Simulation summary

Q: What does PBEsol+U give for Y4Zn3Ga (space group R-3m)?
A: The mean density of states in a window of roughly ±0.4 eV centred on E_F is 0.821 states/eV per atom.

Q: What does DFT-r2SCAN give for a neutral Mo vacancy (site 1 of 4) in Nb3Mo13 (space group Pm-3m) (32-atom host supercell) (remark: doubtful)?
A: The mean density of states in a window of roughly ±0.4 eV centred on E_F is 0.643 states/eV per atom.

Q: What does DFT-r2SCAN give for a two-dimensional structure of SbSe2?
A: The E_vac − E_F is 5.45 eV.

Task: estimate the rev-vdW-DF2 result for the (010) surface of Ba2N2At (space group C2/c) (6.6 Å film).
Answer: E_vac − E_F 2.29 eV

Task: estimate the DFT-r2SCAN result for Cu incorporated on the Cd sublattice (site 2 of 2) in Cd2B2O5 (space group P-1) (sublattice concentration 1/8).
Answer: unit-cell parameter a 3.408 Å, unit-cell parameter b 6.395 Å, cell length c 9.837 Å, average distance from the impurity site to the 6 nearest atoms 2.163 Å and relative change in volume per atom -2.328 %

Task: estimate the DFT (LDA) result for the (0 1 0) surface plane of Ir3B2 (space group Fdd2) (d_slab = 12.0 Å) (remark: doubtful: it includes the strain energy of another functional's geometry).
Answer: E_surf 3.14 J/m²

Q: What does DFT-PBEsol give for Y2Cu2Ga (space group Cmmm)?
A: The average volume per atom is 19.3 Å³ per atom.

Q: What does DFT-PBEsol give for the (0 0 1) surface plane of ZrCo4P2 (space group P42/mnm) (d_slab = 8.7 Å)?
A: The mean density of states in a window of roughly ±0.2 eV centred on E_F is 1.177 states/eV per atom, the spin polarization ratio near the Fermi energy is -28.14 % and the highest spin moment of any atom is 0.966 μB.

Q: What does DFT-PBEsol give for the (001) surface of Zr2Ge (space group P4/nmm) (7.7 Å film)?
A: The E_surf is 1.94 J/m².

Task: estimate the BEEF-vdW result for a neutral In vacancy (12-fold site) in SmCoIn5 (space group P4/mmm) (28-atom cell, from the pure elements) (remark: not the ground state; doubtful: it includes the strain energy of another functional's geometry).
Answer: defect formation enthalpy ΔH_f 0.99 eV

Task: estimate the PBEsol+DMFT result for Te substituting for Se in FeRhSe2 (space group P-4m2) (12.5% Te).
Answer: largest local d moment surviving at long times in the paramagnet 1.303 μB and largest instantaneous d-shell magnetic moment 2.289 μB

Q: What does HSEsol give for the (010) surface of In2Al2PSb3 (space group Cm) (6.6 Å film)?
A: The calculated electronic band gap is 0.75 eV.

Task: estimate the DFT-HSE06 result for C incorporated on the Si sublattice (next to 4 Mo, 2 Si and 4 Ti) in Ti4Mo2Si5 (space group C2/c) (sublattice concentration 1/20).
Answer: ΔE_sub 3.65 eV

Task: estimate the DFT-PBEsol result for a (100)-cut slab of Mg4Pt2Ga3 (roughly 14 angstroms thick, using the ordered phase's crystallographic axes, outermost magnesium atoms replaced by indium).
Answer: E_vac − E_F 4.26 eV

Task: estimate the rVV10 result for a two-dimensional structure of W2O3I4 (space group C2/m) (1 ML).
Answer: E_vac − E_F 4.87 eV

Task: estimate the DFT-r2SCAN result for Zr substituting for Ti in InCoTiS3 (space group P21/m) (1 in 6).
Answer: mean density of states in a window of roughly ±0.4 eV centred on E_F 0.246 states/eV per atom, spin polarization ratio near the Fermi energy -45.53 %, total spin magnetic moment of the cell 11.45 μB and highest spin moment of any atom 1.912 μB

Q: What does DFT-HSE06 give for Bi incorporated on the W sublattice in Nb3WMo4 (space group P4/mmm) (sublattice concentration 1/4)?
A: The ΔE_sub is 2.96 eV.

Task: estimate the DFT-r2SCAN result for La2Ag3Ni (space group Pmm2).
Answer: mean density of states in a window of roughly ±0.4 eV centred on E_F 0.682 states/eV per atom

Q: What does DFT-PBEsol give for the (1 1 0) surface plane of Cr2Mn3Al (space group P4/mmm) (d_slab = 7.9 Å) (remark: doubtful)?
A: The E_surf is 3.05 J/m².

Task: estimate the PET-OMat-S (machine-learned potential) result for neutral antisite Cl on the Br sublattice in Rb2MnCl5Br (space group I4mm) (36-atom cell, μ_i = μ_i(pure element)).
Answer: defect formation enthalpy ΔH_f -0.49 eV

Q: What does DFT-r2SCAN give for Al incorporated on the Cd sublattice (next to 1 S and 3 Te) in CdZn3S3Te (space group P3m1) (sublattice concentration 1/6)?
A: The unit-cell parameter a is 3.973 Å, the cell length c is 26.79 Å, the average distance from the impurity site to the 4 nearest atoms is 2.522 Å and the relative change in volume per atom is -0.187 %.

Q: What does HISS give for Ba2Sr3Ga5Sn (space group P-6m2)?
A: The mean density of states in a window of roughly ±0.4 eV centred on E_F is 0.248 states/eV per atom.

Task: estimate the DFT-PBEsol result for PtAuAgZn (space group P4mm).
Answer: average volume per atom 15.4 Å³ per atom

Q: What does DFT-HSE06 give for the (1 0 1) surface plane of Zr4AuGa (space group P4/mcc) (d_slab = 8.4 Å)?
A: The mean density of states in a window of roughly ±0.2 eV centred on E_F is 0.726 states/eV per atom.